Calculated properties

orthorhombic perovskite KNbO3 (+2.4% biaxial strain in the (001) plane) was studied in WC, where its energy relative to the unstrained cell equals 15.20 meV/atom and its mean in-plane stress, positive in tension equals 7.610 GPa.